CuBSe₂(110)/La₂SiO₅(10-1) heterojunction
functional: r²SCAN+rVV10 with HSE06 band edges
Ev(CuBSe₂) - Ev(La₂SiO₅): 1.92 eV
Ec(CuBSe₂) - Ec(La₂SiO₅): -1.98 eV

Al₄C₃(0001)/Mg₂Sn(111) heterojunction
functional: r²SCAN+rVV10 with HSE06 band edges
Ev(Al₄C₃) - Ev(Mg₂Sn): -1.04 eV
Ec(Al₄C₃) - Ec(Mg₂Sn): 1.06 eV

Fm-3m HfO2(111) on R-3m RbNdO2(0001)
functional: r²SCAN+rVV10 with HSE06 band edges
remark: 4f levels left out
Ev(HfO₂) - Ev(RbNdO₂): -4.34 eV
Ec(HfO₂) - Ec(RbNdO₂): -3.70 eV

P21/c Ca3WO6(010) on Fddd Sc2Se3(001)
functional: r²SCAN+rVV10 with HSE06 band edges
Ev(Ca₃WO₆) - Ev(Sc₂Se₃): -2.12 eV
Ec(Ca₃WO₆) - Ec(Sc₂Se₃): 1.25 eV

NaBr(100)/Cu₂ZnGeTe₄(001) heterojunction
functional: r²SCAN+rVV10 with HSE06 band edges
Ev(NaBr) - Ev(Cu₂ZnGeTe₄): -2.19 eV
Ec(NaBr) - Ec(Cu₂ZnGeTe₄): 2.76 eV

RbF(100)/tetragonal HfO₂(100) heterojunction, coincidence cell 2
functional: r²SCAN+rVV10 with HSE06 band edges
Ev(RbF) - Ev(HfO₂): -2.81 eV
Ec(RbF) - Ec(HfO₂): -1.38 eV

BaTe(100)/SrO₂(001) heterojunction
functional: r²SCAN+rVV10 with HSE06 band edges
Ev(BaTe) - Ev(SrO₂): 1.95 eV
Ec(BaTe) - Ec(SrO₂): -0.708 eV

P-3m1 MgBr2(0001) on Fddd Sc2Se3(001)
functional: r²SCAN+rVV10 with HSE06 band edges
Ev(MgBr₂) - Ev(Sc₂Se₃): -2.79 eV
Ec(MgBr₂) - Ec(Sc₂Se₃): 1.42 eV

InP(110)/AlF₃(10-14) heterojunction
functional: r²SCAN+rVV10 with HSE06 band edges
Ev(InP) - Ev(AlF₃): 6.29 eV
Ec(InP) - Ec(AlF₃): -3.07 eV

NaAlF₄(010)/SrMoO₄(001) heterojunction
functional: r²SCAN+rVV10 with HSE06 band edges
Ev(NaAlF₄) - Ev(SrMoO₄): -1.92 eV
Ec(NaAlF₄) - Ec(SrMoO₄): 2.19 eV

Lu₂O₃(100)/Zr₃GeO₈(001) heterojunction
functional: r²SCAN+rVV10 with HSE06 band edges
Ev(Lu₂O₃) - Ev(Zr₃GeO₈): 0.804 eV
Ec(Lu₂O₃) - Ec(Zr₃GeO₈): 0.805 eV

AlN(10-10)/HfGeO₄(001) heterojunction
functional: r²SCAN+rVV10 with HSE06 band edges
Ev(AlN) - Ev(HfGeO₄): 2.11 eV
Ec(AlN) - Ec(HfGeO₄): 1.51 eV